{"compound": "one indium atom incorporated substitutionally on the silicon sublattice of tetragonal MoSi₂ at 4.5 Å below the Mo/Si-terminated (110) surface", "method": "rev-vdW-DF2", "In z-coordinate relative to the top atoms of the clean slab (positive towards vacuum) [angstrom]": -4.51, "distance of In from the ideal lattice position [angstrom]": 0.07, "minimum In–Si interatomic distance [angstrom]": 2.66, "minimum In–Mo interatomic distance [angstrom]": 2.68, "net Bader charge of In [e]": 0.22, "maximum relaxation distance of any host atom [angstrom]": 0.16}
{"compound": "In in place of one Mo atom 0.7 Å below the Mo(111) surface", "method": "rev-vdW-DF2", "In z-coordinate relative to the top atoms of the clean slab (positive towards vacuum) [angstrom]": -0.20, "distance of In from the ideal lattice position [angstrom]": 0.53, "minimum In–Mo interatomic distance [angstrom]": 2.79, "net Bader charge of In [e]": -0.16, "maximum relaxation distance of any host atom [angstrom]": 0.21}
{"compound": "In in place of one Co atom 3.8 Å below the Co/Si-terminated CoSi2(110) surface", "method": "rev-vdW-DF2", "In z-coordinate relative to the top atoms of the clean slab (positive towards vacuum) [angstrom]": -3.46, "distance of In from the ideal lattice position [angstrom]": 0.33, "minimum In–Si interatomic distance [angstrom]": 2.65, "net Bader charge of In [e]": 0.01, "maximum relaxation distance of any host atom [angstrom]": 0.64}